Computed values

Formula	System	Method	Remark	(0/-1) charge transition level above the a-La₂O₃ VBM [eV]
interstitial O near the interface of amorphous La2O3 on amorphous SiO2	5.3 Å into the amorphous La2O3 from interface 1, bonded to 3 La + 1 O at charge +2, bonded to 4 La at charge -2	HISS	one site in one model; a metastable level in HSE06; includes a wider rearrangement of the stack; the same calculation in HSE06 missed its lab check	2.63